Calculated properties

Crystal  Symmetry  Method  Remark  Result
MgSc4Y  No. 123  DFT (r2SCAN)  -  ⟨V_Bader⟩(Y) 26.4 Å^3; ⟨V_Bader⟩(Sc) 23.7 Å^3; ⟨V_Bader⟩(Mg) 27.2 Å^3
BiCl8Co2Cs  No. 148  r²SCAN+U+rVV10 shifted to the HSE06 gap  -  zero-frequency electronic refractive index 1.87; ε_inf 3.51; 589 nm refractive index 1.93; long-wavelength Δn 0.020; birefringence Δn at 589 nm 0.025; Abbe number 24
AgFe4La3O12  No. 6  r²SCAN+U  -  average Bader charge of Ag 0.70 e; average Bader charge of La 2.17 e; average Bader charge of Fe 1.93 e; average Bader charge of O -1.24 e
AgCl4Cu2Fr  No. 23  r²SCAN+rVV10  -  energy offset between the first and second valence bands 0.53 eV
SSe3U2  No. 12  r²SCAN+rVV10  -  magnetic moment per atom 0.00 Bohr magnetons per atom
Y6AuSe5  C2/m  DFT (r2SCAN)  -  elastic stiffness constant C11 127 GPa; elastic stiffness constant C12 36.4 GPa; elastic stiffness constant C13 51.0 GPa; elastic stiffness constant C22 127 GPa; elastic stiffness constant C23 51.6 GPa; elastic stiffness constant C33 111 GPa
CCo2SnY  No. 63  DFT (r2SCAN)  -  average interband ε₂ between 800 and 2500 nm 25
CaO3Pt  No. 148  DFT (r2SCAN)  -  CBM effective mass 3.60 mₑ
Cl8CsNaV2  No. 148  r²SCAN+U+rVV10  -  effective mass of electrons in the (001) plane 10 mₑ; electron effective mass along c 15 mₑ
AgAl6Ca2  No. 12  DFT (r2SCAN)  -  elastic stiffness constant C44 40.8 GPa; elastic stiffness constant C55 39.5 GPa; elastic stiffness constant C66 41.5 GPa; elastic stiffness constant C15 16.7 GPa; elastic stiffness constant C25 -2.6 GPa; elastic stiffness constant C35 -5.1 GPa
AsBe2H2Li  No. 11  DFT (r2SCAN)  -  average Bader charge of Li 0.89 e; average Bader charge of Be 1.62 e; average Bader charge of As -2.31 e; average Bader charge of H -0.91 e
InPt2Sn  No. 187  DFT (r2SCAN)  -  5s-projected electron count per Sn site in the occupied bands 1.5; occupied Sn 5s band centre relative to E_F -7.56 eV; 5p-projected electron count per Sn site in the occupied bands 2.4; occupied Sn 5p band centre relative to E_F -3.84 eV
PdCu4Ga4  I4/mmm  DFT (r2SCAN)  -  product of resistivity and electron mean free path along the least favourable axis 9.15 ×10⁻¹⁶ Ω m²
C13H16O2  No. 2  r²SCAN+rVV10  -  C–H nearest-neighbor distance 1.09 Å; NN C–C separation 1.34 Å; C–O nearest-neighbor distance 1.41 Å
fluorite-type CoSi2  Fm-3m  DFT (r2SCAN)  -  σ_abs/V for a small spherical nanoparticle in water at λ = 400–700 nm 16 μm²/μm³; σ_abs/V for a small spherical nanoparticle in water at λ = 700–1350 nm 12 μm²/μm³
Ag2Ni4Si7  No. 12  DFT (r2SCAN)  metallic, and in good metals electrons carry most of the heat  Pugh's ratio B/G 2.06; speed of sound (longitudinal) 6.50 km s⁻¹; S-wave velocity V_S 3.53 km s⁻¹; Debye velocity 3.94 km s⁻¹; characteristic Debye temperature Θ 488 K; κ_ph,min 1.3 W/m·K
GeO7Y3  No. 20  r²SCAN shifted to the HSE06 gap  -  refractive index n_a at 589 nm 2.25; refractive index along the b axis at 589 nm 3.25; index of refraction for c-polarized light (589 nm) 2.26
Bi2Pd9Y  No. 123  DFT (r2SCAN)  -  interband ε_2 at 3 eV 14; interband ε_2 at 5 eV 7.8
Hf2MoRu  No. 123  DFT (r2SCAN)  -  electric field gradient (EFG) V_zz at hafnium nuclei -4.19 ×10²¹ V/m²; EFG asymmetry (Hf) 0.84; Hf NQCC (absolute value) 341 MHz; highest-frequency Hf NQR line 67.6 MHz; electric field gradient (EFG) V_zz at molybdenum nuclei -2.55 ×10²¹ V/m²; EFG asymmetry (Mo) 0.00
La2Ni2Rh  No. 71  DFT (r2SCAN)  -  electric field gradient (EFG) V_zz at lanthanum nuclei 8.13 ×10²¹ V/m²; EFG asymmetry (La) 0.32; La NQCC (absolute value) 40.5 MHz; highest-frequency La NQR line 8.59 MHz; electric field gradient (EFG) V_zz at nickel nuclei 6.28 ×10²¹ V/m²; EFG asymmetry (Ni) 0.01
O7Si2Ti2  No. 12  hybrid DFT (HSE06)  -  theoretical lowest direct bandgap 3.19 eV
Ac6LiS14Si2  No. 143  r²SCAN+rVV10  -  volume per atom 25.0 Å3/atom
Ca3CuAg3  C2/m  DFT (r2SCAN)  -  Cu–Ag nearest-neighbor distance 2.58 Å; NN Ag–Ag separation 2.80 Å; Ca–Cu nearest-neighbor distance 3.07 Å; Ca–Ag nearest-neighbor distance 3.08 Å
C3H8MgN2O6  P212121  r²SCAN+rVV10  -  electron effective mass along a 2.3 mₑ; b-axis electron effective mass 16 mₑ
Rb2CePaS4  P2/m  r²SCAN+rVV10  -  Pa–S nearest-neighbor distance 2.80 Å; Ce–S nearest-neighbor distance 2.88 Å; Rb–S nearest-neighbor distance 3.29 Å
Bi3Ga2In4  No. 2  r²SCAN+rVV10  -  elastic stiffness constant C11 47.8 GPa; elastic stiffness constant C12 32.1 GPa; elastic stiffness constant C13 38.2 GPa; elastic stiffness constant C22 44.3 GPa; elastic stiffness constant C23 35.6 GPa; elastic stiffness constant C33 57.5 GPa
AgGa3La2  No. 69  DFT (r2SCAN)  -  NN Ga–Ga separation 2.50 Å; Ag–Ga nearest-neighbor distance 2.63 Å; La–Ag nearest-neighbor distance 3.28 Å
As2CoHfY  No. 186  DFT (r2SCAN)  -  density of states effective mass for electrons 2.3 mₑ; effective density of states at the conduction band edge at 300 K 9e+19 per cm³; gap to the next-higher conduction band 0.06 eV; hole eff. mass 0.44 mₑ; m_h* (DOS) 1.4 mₑ; 300 K effective density of valence-band states N_V 4.3e+19 per cm³
C9H13NO3S2  No. 31  r²SCAN+rVV10  -  2p-projected electron count per C site in the occupied bands 2.9; C 2p-band center vs. VBM (occupied states) -4.96 eV; 1s-projected electron count per H site in the occupied bands 0.7; H 1s-band center vs. VBM (occupied states) -5.57 eV; 2p-projected electron count per O site in the occupied bands 4.9; O 2p-band center vs. VBM (occupied states) -2.95 eV
ErCr2Si2  I4/mmm  DFT (r2SCAN)  -  unscreened Drude ħω_p 3.11 eV; minimum principal-axis bare plasma energy ħω_p,min 2.66 eV; position of the lowest plasmon resonance 17.66 eV; solar energy absorption of an opaque layer 51 %; VLT (10 nm film) 24 %; hyperbolic bandwidth 0.00 eV
silver fluorosulfonate (AgSO3F)  No. 4  DFT (r2SCAN)  -  m_h* along b 2.4 mₑ; hole effective mass along a 6.5 mₑ; m_h* (⊥ ab plane) 33 mₑ
Br5CsCuY  No. 15  r²SCAN+rVV10  -  CBM effective mass 0.85 mₑ